crystal; space group; system; theory; remark; result
orthorhombic Ti4Pt3NiGe4; Amm2; P at the Ge position (P_Ge) (next to 4 Pt), 1 out of 8; HSE; -; "calculated largest gap near E_F 0.950 eV; calculated HOMO-LUMO gap 0.000 eV"
hexagonal MgTi4InC2; P-6m2; Au at the Mg position (Au_Mg), 1 out of 4; r²SCAN; -; density of states within about 0.4 eV of the Fermi energy 0.553 states/eV per atom
tetragonal SrAgCu; I-4m2; (100) surface plane, film thickness 4.3 Å; GGA-PBEsol; doubtful; density of states within about 0.2 eV of the Fermi energy 0.358 states/eV per atom
trigonal LiBaInCl6; P312; (11-20) surface plane, film thickness 6.6 Å; BEEF-vdW; doubtful: it includes the strain energy of another functional's geometry; surface energy σ 0.20 J/m²
tetragonal PdAuAl4; P4/mmm; (101) surface plane, film thickness 6.9 Å; MACE-MPA-0 (machine-learned potential); -; surface energy σ 0.93 J/m²
HfTi7Al2N6; P3m1; -; MACE-MPA-0 (machine-learned potential); -; "elastic stiffness constant C44 148.6 GPa; Voigt-Reuss-Hill Poisson ratio ν_VRH 0.232"
cubic Ti5Cu3; Im-3m; -; mBEEF; -; volume per atom 14.7 Å^3/atom
orthorhombic Pd6Au5In; Immm; -; TASK; -; density of states within about 0.4 eV of the Fermi energy 0.375 states/eV per atom
tetragonal Bi2MoO6; P42/mnm; Nb at the Mo position (Nb_Mo), 1 out of 4; optB88-vdW; doubtful: it includes the strain energy of another functional's geometry; ΔE_sub -1.50 eV
tetragonal FeGa3 (iron trigallide); P42/mnm; Re at the Ga position (Re_Ga) (3-fold site), 1 out of 24; DFT-LDA; doubtful: it includes the strain energy of another functional's geometry; ΔE_sub 2.88 eV
BaH2SiP4O14; P-1; N substituting for O (site 5 of 7), 7.14% N; r²SCAN; doubtful: the result may have an error that comes from the set-up or the analysis; highest spin moment of any atom 0.298 Bohr magnetons
orthorhombic Sc5In3N8; Pmmm; neutral missing In atom (v_In) (site 3 of 3), supercell size: 32 atoms, reference: pure elements; MACE-MPA-0 (machine-learned potential); -; E_f 2.21 eV